DFT results

crystal & system & theory & remark & per-cell infrared absorption intensity for light polarized normal to the surface [km/mol] \\
\hline
hydroxylated α-cristobalite SiO₂(101) (single silanols, 4.9 OH/nm²) & band of the Si-O stretch of OH bonded to Si (mixed with the wag of CH2 bonded to C and Ru; motion of the slab's own bonds; the higher in wavenumber of 2 such; one mode per cell) at the reacting site after the step O-H* + Ru(EtCp)(dmpd) → O-Ru(dmpd)* + EtCpH (dmpd = 2,4-dimethylpentadienyl), simulation cell of 1.6 nm² & PBEsol & not checked against measurements; the product may have lower forms & 9.6 \\